Simulation summary

At the G0W0@ωB97X-D3(BJ)//ωB97X-D3(BJ) level, gaseous SeCl4 (name: selenium tetrachloride) (remark: not checked against measurements) shows a binding energy of occupied level 9 (counted from the highest, with levels of like energy grouped) of 22.2 eV, a binding energy of occupied level 10 (counted from the highest, with levels of like energy grouped) of 24.8 eV, a binding energy of occupied level 11 (counted from the highest, with levels of like energy grouped) of 26.7 eV and a binding energy of occupied level 12 (counted from the highest, with levels of like energy grouped) of 29.0 eV.
At the G0W0@ωB97X-D3(BJ)//ωB97X-D3(BJ) level, gaseous BBrI2 (name: bromodiiodoborane) (remark: not checked against measurements) shows a binding energy of occupied level 9 (counted from the highest, with levels of like energy grouped) of 21.4 eV, a binding energy of occupied level 10 (counted from the highest, with levels of like energy grouped) of 22.3 eV and a binding energy of occupied level 11 (counted from the highest, with levels of like energy grouped) of 25.1 eV.